Simulation summary

With r2SCAN, we obtain for crystalline Nb3Mg on amorphous HfO2 with 7 O/nm² between them (remark: a learned potential made the glass; this method failed its lab check) an effective work function of 3.447 eV.
With r2SCAN, we obtain for a film of crystalline Nb3Sc on a-Al2O3, interfacial oxygen 4.5 nm⁻² (remark: a learned potential made the glass; this method failed its lab check) an effective work function of 3.450 eV.
With r2SCAN, we obtain for largely disordered PbZn on amorphous Al2O3 with 4.5 O/nm² between them (remark: a learned potential made the glass; this method failed its lab check) an effective work function of 4.638 eV.
Calculations on crystalline Ta3WN4 on amorphous Al2O3 with 2 O/nm² between them with r2SCAN (remark: a learned potential made the glass; this method failed its lab check) yield an effective work function of 5.607 eV.
With r2SCAN, we obtain for a film of Mg3Al on a-Al2O3 (remark: a learned potential made the glass; this method failed a lab check: effective work function on HfO₂) an effective work function of 3.354 eV.
Calculations on a film of crystalline Ta3YN4 on a-ZrO2 with r2SCAN (remark: a learned potential made the glass; this method failed its lab check) yield an effective work function of 3.744 eV.
Calculations on a film of crystalline Ir3Hf on a-Al2O3 with r2SCAN (remark: a learned potential made the glass; this method failed its lab check) yield an effective work function of 4.782 eV.
Calculations on a film of largely disordered La3Mo on a-HfSiO4, interfacial oxygen 2 nm⁻² with r2SCAN (remark: a learned potential made the glass; this method failed its lab check) yield an effective work function of 3.520 eV.
With r2SCAN, we obtain for crystalline V3Nb on amorphous ZrO2 with 7 O/nm² between them (remark: a learned potential made the glass; this method failed its lab check) an effective work function of 3.865 eV.
With r2SCAN, we obtain for a film of crystalline Nb3MoC4 on a-HfSiO4, interfacial oxygen 7 nm⁻² (remark: a learned potential made the glass; this method failed its lab check) an effective work function of 4.562 eV.
Calculations on a film of crystalline YZrN2 on a-HfO2, interfacial oxygen 2 nm⁻² with r2SCAN (remark: a learned potential made the glass; this method failed its lab check) yield an effective work function of 3.680 eV.
With r2SCAN, we obtain for largely disordered CuTi on amorphous HfO2 (remark: a learned potential made the glass; this method failed its lab check) an effective work function of 3.896 eV.
With r2SCAN, we obtain for a film of crystalline W3Ru on a-Al2O3 (remark: a learned potential made the glass; this method failed its lab check) an effective work function of 4.555 eV.
Calculations on Ga on amorphous HfO2 with r2SCAN (remark: a learned potential made the glass; this method failed a lab check: effective work function on HfO₂) yield an effective work function of 3.892 eV.
With r2SCAN, we obtain for a film of IrPb on a-ZrO2 (remark: a learned potential made the glass; this method failed a lab check: effective work function on HfO₂) an effective work function of 4.110 eV.
With r2SCAN, we obtain for a film of silver on a-HfO2 (remark: a learned potential made the glass; this method failed a lab check: effective work function on HfO₂) an effective work function of 4.001 eV.
With r2SCAN, we obtain for crystalline Hf3Al on amorphous Al2O3 (remark: a learned potential made the glass; this method failed its lab check) an effective work function of 3.366 eV.
Calculations on a film of largely disordered BaCr on a-HfSiO4, interfacial oxygen 2 nm⁻² with r2SCAN (remark: a learned potential made the glass; this method failed its lab check) yield an effective work function of 3.407 eV.
Calculations on a film of crystalline HfZr on a-Al2O3, interfacial oxygen 2 nm⁻² with r2SCAN (remark: a learned potential made the glass; this method failed its lab check) yield an effective work function of 3.669 eV.
Calculations on a film of crystalline hafnium on a-HfSiO4 with r2SCAN (remark: a learned potential made the glass; this method failed its lab check) yield an effective work function of 3.884 eV.
Calculations on Y3Co on amorphous SiO2 with r2SCAN (remark: a learned potential made the glass) yield an effective work function of 3.206 eV and a work function of the parted electrode of 2.864 eV.
With r2SCAN, we obtain for a film of Sc3Pb on a-HfO2 (remark: a learned potential made the glass; this method failed a lab check: effective work function on HfO₂) an effective work function of 3.273 eV.
With r2SCAN, we obtain for a film of crystalline molybdenum on a-Al2O3, interfacial oxygen 4.5 nm⁻² (remark: a learned potential made the glass; this method failed its lab check) an effective work function of 4.705 eV.
Calculations on a film of crystalline niobium nitride on a-HfO2 with r2SCAN (remark: a learned potential made the glass; this method failed its lab check) yield an effective work function of 3.631 eV.
Calculations on a film of crystalline tungsten mononitride on a-Al2O3, interfacial oxygen 7 nm⁻² with r2SCAN (remark: a learned potential made the glass; this method failed its lab check) yield an effective work function of 5.679 eV.
Calculations on a film of Pt3Pb on a-Al2O3 with r2SCAN (remark: a learned potential made the glass; this method failed a lab check: effective work function on HfO₂) yield an effective work function of 4.713 eV.
With r2SCAN, we obtain for Re on amorphous Al2O3 (remark: a learned potential made the glass; this method failed a lab check: effective work function on HfO₂) an effective work function of 4.354 eV.
Calculations on crystalline HfTaC2 on amorphous HfO2 with 4.5 O/nm² between them with r2SCAN (remark: a learned potential made the glass; this method failed its lab check) yield an effective work function of 3.565 eV.
Calculations on crystalline Ni3Tc on amorphous HfO2 with r2SCAN (remark: a learned potential made the glass; this method failed its lab check) yield an effective work function of 4.498 eV.
With r2SCAN, we obtain for a film of Re3Ru on a-Al2O3 (remark: a learned potential made the glass; this method failed a lab check: effective work function on HfO₂) an effective work function of 4.267 eV.
With r2SCAN, we obtain for a film of Al3Hf on a-Al2O3 (remark: a learned potential made the glass; this method failed a lab check: effective work function on HfO₂) an effective work function of 3.638 eV.
With r2SCAN, we obtain for a film of SbTl on a-HfO2 (remark: a learned potential made the glass; this method failed a lab check: effective work function on HfO₂) an effective work function of 4.264 eV.